First-principles data

harmonic transition-state theory on optB88-vdW//rev-vdW-DF2 run on reaction Co(iPr-amd)2* → Co(CH3CH(CH2)NC(CH3)NCH(CH3)CH3)(iPr-amd)* + H* on Co/Si-terminated CoSi(100) precovered with 10.2 H per nm², 1.56 nm² cell, iPr-amd: N,N'-diisopropylacetamidinate (remark: the same calculation in rev-vdW-DF2 missed its lab check on clean surfaces' barriers; may be too fast, as any rise to the separated fragments isn't counted) finished: decadic logarithm of the reactive sticking coefficient at 300 °C in the absence of blocking by the layer = 0.0
r2SCAN on HSE06 geometries run on cubic GaP, point defect Hf_Ga, charge 0, spin 1/2, about D2 symmetry, nucleus: Ga with 4 P at 2.35 to 2.37 Å, 3.92 Å from the atom with the most spin, mean of 4 alike finished: N↑ − N↓ in the atom's Voronoi cell = 0.024 electrons
PBEsol run on bare Mo(110) surface, band of the antisymmetric C-H stretch of CH3 bonded to Mo and Si (2 modes per cell) at the reacting site before the step Cl* + SiMe3* → SiMe3Cl (earlier: SiMe3Cl dissociates at its bond to Cl), 1.1 nm² surface cell finished: mean length of the bonds involved in the stretch = 1.103 Å
r2SCAN on HSE06 geometries run on beta-Ga2O3 (C2/m), Fe on Ga's site next to interstitial H, charge 0, spin 2, on the Ga site with 6 O at a mean 2.00 Å, about C1 symmetry, nucleus: O with 3 Ga at 1.84 to 2.03 Å and 1 Fe at 2.17 Å, 2.17 Å from the atom with the most spin (remark: the sign means little, as η is near 1) finished: ¹⁷O nuclear quadrupole coupling e²Qq/h = 3.10 MHz
r2SCAN+rVV10 run on hydroxylated α-Al2O3(0001) with a bridging OH density of 15.3 nm⁻², band of the O-H stretch of hydrogen-bonded OH bonded to two Al (the lower in wavenumber of 2 such; one mode per cell) at the reacting site before the step O-H* + O-HfCl3* → (O)2HfCl2* + HCl (earlier: HfCl4 binds at O-H and loses Cl as HCl), 1.4 nm² surface cell finished: mean length of the bonds involved in the stretch = 0.972 Å, k∥ (Cartesian, interatomic, along the bond) = 44.3 eV/Å², d(H···O) = 2.07 Å
r2SCAN+rVV10 run on calcium-doped wurtzite Zn0.67Mg0.33O (16.7% of cation sites), fully relaxed, one Zn24Mg16Ca8O48 SQS, lowest unconstrained polarization switching pathway found for 48 f.u. (remark: not checked against measurements; its saddle is one of uniform reversal) finished: barrier height for polarization switching = 19.1 meV per formula unit
PBEsol ΔSCF on r2SCAN+rVV10 geometries run on amorphous HfO2 with 6.7 F per nm², C atom (bonded to 3 H and In, and to Hf of the surface) of intact adsorbed InMe3, coverage 0.84 per nm² (remark: not checked against measurements; one small patch, and a learned potential made the glass; the surface is metastable, as it has a lower form) finished: C 1s binding energy shift with respect to C bound to 3 H and one In in gaseous trimethylindium = -0.20 eV
r2SCAN+rVV10 run on freestanding HfO2 membrane with (101) faces and 6 cation layers, derived from the tetragonal P42/nmc polymorph, indexed on a 3.6 × 3.6 × 5.2 Å cell, bare, doped with 1 Y for Hf and 1 interstitial H per 45 Å² cell, dopants in the middle layers (remark: not checked against measurements; the doped film is only metastable) finished: average bond-vector distortion on doping, cation layer 1 from the surface, two-face average = 0.10 Å, average bond-vector distortion on doping, cation layer 2 from the surface, two-face average = 0.12 Å, average bond-vector distortion on doping, cation layer 3 from the surface, two-face average = 0.28 Å
TASK on r2SCAN geometries run on GaP (F-43m) with O on 3.12% of the P sites (7.7×10²⁰ cm⁻³), periodic array of neutral dopants, at the undoped r2SCAN lattice, no spin-orbit coupling (remark: not checked against measurements; one dopant per cell can't show mixed charge states) finished: free-carrier-to-dopant ratio n_free/N_dop (carriers in host bands) = 0.00
PBEsol on r2SCAN geometries run on Ni2Al3 (No. 164), point defect Nb_Ni, chemical-potential range limited by precipitation of the pure elements or by vacancies forming spontaneously, without other compounds as competing phases (remark: not checked against measurements; may not be converged with the cell's size) finished: dissolution energy of Nb from bulk Nb (Ni-rich) = 3.84 eV, dissolution energy of Nb from bulk Nb (Al-rich) = 2.29 eV
rev-vdW-DF2 run on bare monoclinic ZrO2(001), ordered monolayer of the thiol C4H10S (R-SH → RS* + H*, R = butyl, H* on a surface anion), 3.73 molecules per nm², 1 per cell (remark: not checked against measurements; the surface may rebuild to a lower form) finished: reaction energy per molecule relative to the uncoated surface and gas-phase molecules (negative = favorable) = -1.66 eV, reaction energy per unit area relative to the uncoated surface and gas-phase molecules (negative = favorable) = -6.2 eV/nm²
rev-vdW-DF2 run on adsorbed Ti(CH3)Cl3 + adsorbed H → adsorbed TiCl3 + adsorbed CH4 on Al-terminated Al3Ti(110) (remark: the barrier may be far too high, as the path may not begin at the reactant's lowest pose) finished: breaking Ti-C bond distance at the TS = 2.29 Å, dTS(C-H), forming bond = 1.54 Å, absolute value of the transition-state imaginary frequency, frozen slab = 866 cm-1, Bader charge on the adsorbate in the transition state (net) = -1.63 e, zero-point energy correction to the forward activation energy = -0.01 eV
r2SCAN+rVV10 run on non-crystalline Nb2O5, reaction Nb-O + H2 → Nb-H + H-O of one molecule with one Nb-O bond, precursor state, intact molecule beside a representative 2 Å bond in a 163° Nb–O–Nb bridge, target Nb bound to 6 O, departing O to 2 Nb (remark: a learned potential made the glass) finished: net Bader charge of the niobium atom under attack = 2.86 e, Bader charge of the leaving oxygen = -1.14 e, net Bader charge on the reacting molecule's attacking H = 0.00 e, AIM charge on the hydrogen atom being transferred = -0.02 e
RPBE on rescaled r2SCAN geometries run on Ni2Si (Pnma), interstitial S, under 1 bar each of H2S and H2, if no compound forms (remark: not checked against measurements; the small cell strains the interstitial, raising its energy) finished: log₁₀ ceq (dissolved S atoms per host atom, T = 100 °C) = -62.2, log₁₀ ceq (dissolved S atoms per host atom, T = 400 °C) = -35.8, log₁₀ ceq (dissolved S atoms per host atom, T = 800 °C) = -23.4
r2SCAN run on HfSi2 (Cmcm), free-standing 0.82 nm diameter [100] nanowire, 12 atoms per repeat, as Hf4Si8 (remark: partly reconstructed from the ideal cut) finished: N(EF) = 0.610 states/(eV atom)
r2SCAN run on amorphous ternary oxide containing indium and zinc in a mole ratio of 1 to 1, O atom (bonded to 3 In and 1 Zn at 2.10 to 2.34 Å), pristine, quenched model 7 (remark: such values missed their lab check; a learned potential made the glass) finished: C_Q (e²qQ/h) of ¹⁷O = -3.30 MHz, quadrupolar asymmetry parameter ηQ = 0.50
r2SCAN run on beta-Si3N4 (No. 176), Al_Si-Si_N, nitrogen site having 3 silicon neighbours, mean distance 1.73 Å, excess of spin-up over spin-down worth 1 μB at charge +3 and 0 μB at charge +2, charge +3 relaxed to a metastable form (remark: it has rearranged away from the named sites; one charge is never the lowest (negative U); one charge would lose its carrier to a band; this method missed its lab check) finished: (+3/+2) triple donor level above the valence band = -0.46 eV, (+3/+2) triple donor level below the conduction band = 5.45 eV
r2SCAN+rVV10 run on α-cristobalite SiO2(101) surface with 4.9 single silanol groups per nm², band of the Zr-N stretch of N bonded to two C and Zr (mixed with the rock of CH3 bonded to N; the higher in wavenumber of 2 such; one mode per cell) at the reacting site after the step O-SiMe3* + ZrCp(NMe2)3 → O-Zr(C5H5)(NMe2)2* + SiMe3(NMe2) (earlier: SiMe3(NMe2) binds at O-H and loses NMe2 as HNMe2), 1.6 nm² surface cell (remark: not checked against measurements; the product may have lower forms) finished: infrared intensity I⊥ (per cell, field perpendicular to the surface plane) = 0.3 km/mol
transition-state theory on PBEsol with r2SCAN+rVV10's prefactor run on a single Pb adatom on monolayer 1T-ZrS2 (remark: the same calculation in r2SCAN+rVV10 missed its lab check on barriers) finished: k_hop per path along the easiest direction (T = 25 °C) = 150000 s⁻¹, k_hop per path along the easiest direction (T = 100 °C) = 3.9e+06 s⁻¹, k_hop per path along the easiest direction (T = 250 °C) = 1.6e+08 s⁻¹, k_hop per path along the easiest direction (T = 400 °C) = 1.3e+09 s⁻¹
LAK on r2SCAN geometries run on a-InGaZnO (In:Ga:Zn = 3:2:1), O atom (bonded to 3 In and 1 Zn; 2.98 Å from the defect) at an O vacancy (charge +2; the missing O was bonded to 1 In and 2 Ga; nearest metals Ga at 1.7 Å, In at 2.3 Å, Ga at 2.9 Å, Ga at 3.0 Å and In at 3.5 Å) (remark: such values missed their lab check; a learned potential made the glass; the sign means little, as η is near 1) finished: C_Q (e²qQ/h) of ¹⁷O = -1.79 MHz
B3LYP-D4/C-PCM with no outer waters run on [Co(C7H5O2)(H2O)5]⁺ in aqueous solution, octahedral, quartet, ligand bound by 1 carboxyl O; ligand, in any protonation state: benzoate finished: highest harmonic frequency = 3828 cm-1
HSE06 run on rock-salt PbSe, point defect As_Se finished: nearest-neighbour As–Pb distance, charge state -1 = 2.94 Å, off-center displacement of As (charge state -1) = 0.01 Å
r2SCAN on r2SCAN+rVV10 geometries run on amorphous Ta2O5 bearing 4.7 OH groups per square nanometer, N atom (in C4H14N2OZr; bonded to H, 2 C and Zr; donating an H bond to O) of the adsorbed product of the step O-Zr(NMe2)3* + H2O → O-Zr(NMe2)2(OH)* + HNMe2 (earlier: Zr(NMe2)4 binds at O-H and loses NMe2 as HNMe2), adsorbed at an areal density of 0.79/nm² (remark: one small patch, and a learned potential made the glass; the surface is metastable, as it has a lower form; one NMe2 had taken a further hydrogen beforehand, which the equation doesn't show; the product may have lower forms) finished: Bader charge on N in the ground state = -1.23 e, Bader charge on N in the core-hole state, including the charge of the hole = -1.23 e, number of electrons gained by the adsorbate on core-hole formation from Bader analysis, which overestimates the charge transfer = 0.15
LDA run on wurtzite AlN with 16.7% Zn and 16.7% Zr on the cation sublattice, (0001)-oriented film at +3% biaxial strain, single Al32Zn8Zr8N48 special quasirandom structure, lowest unconstrained polarization-switching path found for 48 formula units (remark: not checked against measurements) finished: barrier height for polarization switching = 55.4 meV per formula unit
r2SCAN run on AlAs (No. 216), boron on the aluminum sublattice at the As-core 30° Shockley partial dislocation, Burgers vector 1/6⟨112⟩, line along ⟨110⟩, glide plane (111), core structure: glide set, with its core atoms paired along the line, one defect per 16.1 Å of line (remark: this method missed its lab check in Si) finished: binding energy to the dislocation (positive = attractive) at a Fermi level 0.69 eV above the VBM = 0.31 eV, binding energy to the dislocation (positive = attractive) at a Fermi level 1.05 eV above the VBM = 0.35 eV
r2SCAN-D4//rev-vdW-DF2 run on sublimation 1/2 Er2(C2H12B2N)6(s) → ErB6C6H36N3(g) (C2H12B2N has SMILES [BH3-][N+]([BH3-])(C)C), molecular crystal, space group Pna21, 4 formula units per primitive cell, an ordered model of a disordered crystal (remark: the same calculation in rev-vdW-DF2 missed its lab check on differences between like compounds) finished: ΔE_sub (static, no vibrations) = 100.3 kJ/mol, ΔH_sub(298 K) estimated as ΔE_static − 2RT = 95.3 kJ/mol
r2SCAN run on interstitial O in amorphous In-Ga-Zn oxide (In:Ga:Zn = 2:1:2), at a site where it rests at charge 0 as a peroxide ion, with O bonded to Zn at 1.94 Å, Zn at 1.95 Å, and O bonded to Ga at 1.90 Å, Zn at 2.10 Å (remark: a learned potential made the glass; not checked against measurements, and a related check on crystals missed; a single hole may be bound too weakly; one site in one model; includes a lasting rearrangement of the glass; a lower form of another sort isn't counted) finished: effective correlation energy U_eff = -0.78 eV
harmonic transition-state theory on RPBE//rev-vdW-DF2 run on splitting of surface-bound SiH2Cl2 into surface-bound SiHCl2 and one hydrogen adatom on the Si termination of C54-TiSi2(111) precovered with CH3CH(CH3)O at an areal density of 4.4 nm⁻², supercell area of 1.36 nm² (remark: the surface itself rearranges; the layer rearranges into a higher form than its reference, and a lower one may exist; an adsorbed state may be short-lived; the layer has a lower arrangement that the search missed; counts from the reactant's rearranged layer; the top may be too high, as its layer is in a higher form than the reactant's; the search may have missed a lower arrangement of the layer; getting through the layer probably has a higher barrier) finished: log10 of the reverse reaction rate per site in s⁻¹ at unit coverages and 300 °C = 7.9
r2SCAN+rVV10 run on HfO2 in the polar orthorhombic Pca2_1 structure with Se substituted on 1.56% of the anion sites, fully relaxed Hf32O63Se supercell finished: volume per cation site = 33.48 Å^3, mean polar displacement of the anions from their fluorite sites = 0.302 Å
HSE06 run on ZrSiO4 (No. 141), point defect Ag_Zr (remark: this charge state isn't settled) finished: nearest-neighbour Ag–O distance, charge state +1 = 2.02 Å, off-center displacement of Ag (charge state +1) = 0.42 Å, nearest-neighbour Ag–O distance, charge state 0 = 2.00 Å, off-center displacement of Ag (charge state 0) = 0.34 Å, nearest-neighbour Ag–O distance, charge state -1 = 2.12 Å, off-center displacement of Ag (charge state -1) = 0.33 Å
spin-polarized r2SCAN+rVV10 on geometries relaxed without spin run on polar Pca2_1 ZrO2(001) slab between the Ti faces of two TiN(111) electrodes shorted together, 8 cation planes thick, rock-salt TiN strained to fit the film, abrupt single-domain model, polarization counted from cubic fluorite, with 1/2 H added for each outermost cation at its top interface (remark: not checked against measurements) finished: energy difference between the two polarisation directions (upward minus downward) = -0.16 J/m2
HSE06 on r2SCAN geometries run on amorphous ternary oxide containing indium and zinc in a mole ratio of 5 to 1, In atom (bonded to 6 O at 2.04 to 2.36 Å), pristine, quenched model 3 (remark: such values missed their lab check, which had only other elements; a learned potential made the glass) finished: C_Q (e²qQ/h) of ¹¹⁵In = -199 MHz